Within r2SCAN+rVV10, As2CaIn2 (P6_3/mmc) is found to have a B/G of 1.60, a longitudinal elastic wave velocity (v_l) of 4.39 km s⁻¹, a S-wave velocity V_S of 2.56 km s⁻¹, an average sound velocity of 2.84 km s⁻¹, a Debye characteristic temperature of 284 K and a κ_min of 0.60 W/m·K.
Rb5BrCl4 (C2/m) was studied in r2SCAN+rVV10, where its B/G equals 2.12, its longitudinal elastic wave velocity (v_l) equals 3.12 km s⁻¹, its S-wave velocity V_S equals 1.68 km s⁻¹, its average sound velocity equals 1.87 km s⁻¹, its Debye characteristic temperature equals 169 K and its κ_min equals 0.33 W/m·K.
Sr3Mo2O7 (Immm) was studied in r2SCAN+U (remark: metallic, and in good metals electrons carry most of the heat), where its B/G equals 1.97, its longitudinal elastic wave velocity (v_l) equals 6.74 km s⁻¹, its S-wave velocity V_S equals 3.71 km s⁻¹, its average sound velocity equals 4.14 km s⁻¹, its Debye characteristic temperature equals 514 K and its κ_min equals 1.4 W/m·K.
Within DFT (r2SCAN), Ga8O8Pt (Fm-3m) is found to have a B/G of 2.32, a longitudinal elastic wave velocity (v_l) of 6.19 km s⁻¹, a S-wave velocity V_S of 3.24 km s⁻¹, an average sound velocity of 3.62 km s⁻¹, a Debye characteristic temperature of 468 K and a κ_min of 1.3 W/m·K.
CoMgO4Sn (Imma) was studied in r2SCAN+U, where its B/G equals 2.34, its longitudinal elastic wave velocity (v_l) equals 6.67 km s⁻¹, its S-wave velocity V_S equals 3.48 km s⁻¹, its average sound velocity equals 3.90 km s⁻¹, its Debye characteristic temperature equals 511 K and its κ_min equals 1.5 W/m·K.
NbTe3Zr (C2/m) was studied in r2SCAN+rVV10 (remark: metallic, and in good metals electrons carry most of the heat), where its B/G equals 1.54, its longitudinal elastic wave velocity (v_l) equals 4.44 km s⁻¹, its S-wave velocity V_S equals 2.62 km s⁻¹, its average sound velocity equals 2.90 km s⁻¹, its Debye characteristic temperature equals 296 K and its κ_min equals 0.63 W/m·K.
CrPt7 (Fm-3m) was studied in DFT (r2SCAN) (remark: metallic, and in good metals electrons carry most of the heat), where its B/G equals 3.66, its longitudinal elastic wave velocity (v_l) equals 4.20 km s⁻¹, its S-wave velocity V_S equals 1.88 km s⁻¹, its average sound velocity equals 2.12 km s⁻¹, its Debye characteristic temperature equals 255 K and its κ_min equals 0.72 W/m·K.
C8H16Au2N8Zn (C2/m) was studied in r2SCAN+rVV10, where its B/G equals 3.05, its longitudinal elastic wave velocity (v_l) equals 2.64 km s⁻¹, its S-wave velocity V_S equals 1.26 km s⁻¹, its average sound velocity equals 1.42 km s⁻¹, its Debye characteristic temperature equals 194 K and its κ_min equals 0.61 W/m·K.
Within DFT (r2SCAN), Co8Hf3Nb (R3m) (remark: metallic, and in good metals electrons carry most of the heat) is found to have a B/G of 2.18, a longitudinal elastic wave velocity (v_l) of 5.21 km s⁻¹, a S-wave velocity V_S of 2.78 km s⁻¹, an average sound velocity of 3.10 km s⁻¹, a Debye characteristic temperature of 388 K and a κ_min of 1.1 W/m·K.
K2O3Zr (Pnma) was studied in DFT (r2SCAN), where its B/G equals 2.01, its longitudinal elastic wave velocity (v_l) equals 4.98 km s⁻¹, its S-wave velocity V_S equals 2.72 km s⁻¹, its average sound velocity equals 3.04 km s⁻¹, its Debye characteristic temperature equals 346 K and its κ_min equals 0.85 W/m·K.
Within DFT (r2SCAN), SrMg5P4 (P-3m1) is found to have a B/G of 1.77, a longitudinal elastic wave velocity (v_l) of 6.47 km s⁻¹, a S-wave velocity V_S of 3.67 km s⁻¹, an average sound velocity of 4.08 km s⁻¹, a Debye characteristic temperature of 438 K and a κ_min of 1.0 W/m·K.
Cd4SeS3 (R3m) was studied in r2SCAN+rVV10, where its B/G equals 3.87, its longitudinal elastic wave velocity (v_l) equals 4.02 km s⁻¹, its S-wave velocity V_S equals 1.76 km s⁻¹, its average sound velocity equals 1.99 km s⁻¹, its Debye characteristic temperature equals 201 K and its κ_min equals 0.48 W/m·K.